First-principles data

crystal & space group & case & functional & remark & average in-plane normal stress (+ tensile, − compressive) [GPa] \\
\hline
SiGe$_{5}$N$_{8}$ & Pm & (010) in-plane biaxial strain of +1.5%, no out-of-plane cell relaxation & r2SCAN meta-GGA & - & 7.315 \\
V$_{6}$PtSi & Pm-3 & under biaxial strain of -2.25% in the (001) plane & DFT (PBE) & - & -9.737 \\
CdSiSeTe$_{2}$ & R3m & under biaxial strain of -3.6% in the (0001) plane & rVV10 & - & -3.626 \\
CsPbBr$_{2}$I & P4/mmm & (100) in-plane biaxial strain of +1.6%, no out-of-plane cell relaxation & DFT (PBEsol) & - & 0.766 \\
alpha-silicon nitride & P31c & (0001) in-plane biaxial strain of +1.5%, no out-of-plane cell relaxation & DFT (PBE) & - & 7.687 \\
Ge$_{15}$Si & P3m1 & under biaxial strain of +2.4% in the (0001) plane & DFT (PBE) & - & 3.249 \\
InTe$_{2}$ & P-3m1 & under biaxial strain of +1% in the (001) plane & PET-MAD-S 1.6 (machine-learned potential) & - & 0.688 \\
GeSi3 & Cm & -3% biaxial strain in the (001) plane, other dimensions held & DFT (PBEsol) & - & -7.658 \\
Zr$_{2}$WVO$_{8}$ & Cmmm & (001) in-plane biaxial strain of -1.5%, no out-of-plane cell relaxation & MACE-MPA-0 (machine-learned potential) & - & -5.840 \\
SnSi3O8 & C2 & -2.4% biaxial strain in the (001) plane & MACE-MPA-0 (machine-learned potential) & - & -0.809 \\
SrHfCu$_{10}$ & P6/mmm & (10-10) in-plane biaxial strain of +1.5%, no out-of-plane cell relaxation & DFT (PBEsol) & doubtful & 4.079 \\
Sc$_{2}$TaVO$_{8}$ & I-4 & under biaxial strain of -2% in the (001) plane & r2SCAN meta-GGA & - & -8.979 \\
AuAg$_{9}$In$_{2}$ & P4/mmm & under biaxial strain of -2.4% in the (100) plane & DFT (PBEsol) & - & -3.149 \\
Ag$_{3}$Cu$_{5}$O$_{4}$ & Cm & (001) in-plane biaxial strain of +3%, no out-of-plane cell relaxation & DFT (PBEsol) & - & 5.448 \\
indium & I-43d & under biaxial strain of -2% in the (001) plane & DFT-LDA & - & -0.753 \\
Fe$_{2}$CoNi & P4/mmm & (001) in-plane biaxial strain of +1%, no out-of-plane cell relaxation & DFT-LDA & doubtful & 5.155 \\